First-principles data

We ran DFT-r2SCAN on ordered Ga0.75Al0.25N [Cm] and found that its mean linear thermal expansion at 300 K is 3.6 ppm/K, its mean linear thermal expansion from 300 to 1000 K is 5.3 ppm/K, its fully quasi harmonic thermal expansion at 300 K is 3.7 ppm/K, its mean Gruneisen parameter at 300 K is 0.85, its thermal pressure at 300 K is 2.1 MPa/K and its zero point swelling is 0.72 % of volume.
We ran DFT-r2SCAN on iridium sesquisulfide [R-3c] (calculated at 300 K) and found that its frequency below which heat is carried in 100 nm grains (50%) is 96 cm-1 and its frequency below which heat is carried in 100 nm grains (90%) is 156 cm-1.
When electrons in CsHSeO4 [P21/c] is calculated with HSE06 with spin–orbit coupling, the Seebeck coefficient at 300 K (doping 1e+18 per cm³) is -416 μV/K, the Seebeck coefficient at 300 K (doping 1e+19 per cm³) is -224 μV/K and the Seebeck coefficient at 300 K (doping 1e+20 per cm³) is -74 μV/K.
When electrons in C12H22CaO14 [C2] is calculated with HSE06 with spin–orbit coupling, the Seebeck coefficient at 300 K (doping 1e+18 per cm³) is -672 μV/K, the Seebeck coefficient at 300 K (doping 1e+19 per cm³) is -473 μV/K, the Seebeck coefficient at 300 K (doping 1e+20 per cm³) is -276 μV/K and the Seebeck coefficient at 300 K (doping 1e+21 per cm³) is -83 μV/K.
When antifluorite lithium sulphide is calculated with DFT-r2SCAN, the electronic permittivity is 3.63, the ionic permittivity is 3.58, the refractive index is 1.91, the birefringence is 0.000, the reflectance below the gap is 0.097 and the electronic polarisability is 5.14 Å³ per formula unit.
When electrons in Ba2LaTaO6 [R-3] is calculated with r²SCAN with spin–orbit coupling, the Seebeck coefficient at 900 K (doping 1e+18 per cm³) is -776 μV/K, the Seebeck coefficient at 900 K (doping 1e+19 per cm³) is -577 μV/K, the Seebeck coefficient at 900 K (doping 1e+20 per cm³) is -379 μV/K and the Seebeck coefficient at 900 K (doping 1e+21 per cm³) is -183 μV/K.
When hole-type charge carriers in Cu2AgPS4 [I-42m] is calculated with r²SCAN with spin–orbit coupling, the highest power factor over relaxation time (300 K) is 46 ×10¹⁰ W/(m K² s), the highest power factor over relaxation time (600 K) is 74 ×10¹⁰ W/(m K² s) and the highest power factor over relaxation time (900 K) is 80 ×10¹⁰ W/(m K² s).
When sodium palladium hydride (Na2PdH4) [I4/mmm] is calculated with DFT-r2SCAN, the highest phonon frequency is 1918 cm-1, the mean phonon frequency is 655 cm-1, the Debye temperature of the mean phonon frequency is 1257 K, the widest phonon gap is 671 cm-1, the zero point energy is 121.9 meV/atom and the isochoric specific heat at 298 K is 0.652 J/(g K).